Compound, Symmetry, System, Method, Result
In₈NP₇, "P4̄m2, tetragonal", -, DFT-PBEsol, Hill-averaged shear modulus GH 32.63 GPa; Hill Young's modulus EH 84.96 GPa; single-crystal elastic constant C11 122.6 GPa; single-crystal elastic constant C12 35.25 GPa; single-crystal elastic constant C13 57.26 GPa; single-crystal elastic constant C33 98.08 GPa
CaMg2Cu3, P4/mmm, -, PET-OMat-S (machine-learned potential), Hill-averaged shear modulus GH 23.39 GPa; Hill Young's modulus EH 61.31 GPa; single-crystal elastic constant C11 65.11 GPa; single-crystal elastic constant C12 47.38 GPa; single-crystal elastic constant C13 43.79 GPa; single-crystal elastic constant C33 88.79 GPa
BaSrHgAs2, Cmc21, -, DFT-PBEsol, Hill-averaged shear modulus GH 24.55 GPa; Hill Young's modulus EH 61.62 GPa; Hill-averaged Poisson ratio 0.255; polycrystalline longitudinal elastic wave velocity vl 3.383 km/s; transverse sound velocity vt of the polycrystalline aggregate 1.940 km/s
Bi₂GaInO₈, "P1̄, triclinic", -, MACE-MPA-0 (machine-learned potential), Hill-averaged shear modulus GH 55.52 GPa; Hill Young's modulus EH 144.5 GPa; Hill-averaged Poisson ratio 0.301; polycrystalline longitudinal elastic wave velocity vl 5.082 km/s; transverse sound velocity vt of the polycrystalline aggregate 2.710 km/s; Debye temperature from elastic constants 379.7 K
LaYCu2O4, P-3m1, -, DFT-PBEsol, Hill-averaged shear modulus GH 28.65 GPa; Hill Young's modulus EH 79.52 GPa; single-crystal elastic constant C11 170.0 GPa; single-crystal elastic constant C12 73.31 GPa; single-crystal elastic constant C13 88.77 GPa
RuVSb, "F4̄3m, cubic", lattice fixed to that of VFeSb, PET-OMat-S (machine-learned potential), Hill-averaged shear modulus GH 47.09 GPa; Hill Young's modulus EH 133.6 GPa; single-crystal elastic constant C11 344.7 GPa; single-crystal elastic constant C12 238.7 GPa; single-crystal elastic constant C44 43.49 GPa; Hill-averaged Poisson ratio 0.419
HgRa₂SeO₆, "Fm3̄m, cubic", -, PET-MAD-S 1.6 (machine-learned potential), Hill-averaged shear modulus GH 43.02 GPa; Hill Young's modulus EH 112.4 GPa; single-crystal elastic constant C11 149.1 GPa; single-crystal elastic constant C12 70.74 GPa; single-crystal elastic constant C44 45.80 GPa; Hill-averaged Poisson ratio 0.306
CoNi5Al2, I4/mmm, -, MEAM (force field), Hill-averaged shear modulus GH 94.47 GPa; Hill Young's modulus EH 242.4 GPa; frequency of the highest optical mode at Γ in the computed cell 405.3 cm-1; mixing enthalpy with respect to Pm3̄m Ni₃Al and Pm3̄m Co₃Al -3.651 meV/atom; Hill-averaged Poisson ratio 0.283; polycrystalline longitudinal elastic wave velocity vl 6.508 km/s